DFT results

Compound & Symmetry & Case & Functional & Result \\
\hline
AlB2P2As & Imm2, No. 44 & Si substitutional on Al (Si_Al), 1 of 5 replaced & PBEsol & a 3.408 Å; b 3.436 Å; c lattice constant 15.13 Å; average distance from the impurity site to the 4 nearest atoms 2.296 Å; volume change per atom -0.961 % \\
NiAs-type SnCu & - & Au substitutional on Cu (Au_Cu), x_Au = 12.5% & LDA & a 4.119 Å; c lattice constant 5.002 Å; average distance from the impurity site to the 8 nearest atoms 2.714 Å; volume change per atom 3.174 % \\
Zr2TiPtSi4 & Pm, No. 6 & Zn substitutional on Si (Zn_Si) (next to 2 Si, 2 Ti and 3 Zr), x_Zn = 12.5% & PBE & a 5.193 Å; b 3.792 Å; c lattice constant 6.717 Å; average distance from the impurity site to the 7 nearest atoms 2.695 Å; volume change per atom -2.089 % \\
ordered Hf0.25Ti0.75O2 & C222, No. 21 & - & PBEsol & a 5.396 Å; b 9.851 Å; c lattice constant 5.403 Å \\